{"compound": "Cd2HgZnS4", "space_group": "R3m", "method": "vdW-DF-C09", "cell volume per atom [Å³/atom]": 23.9}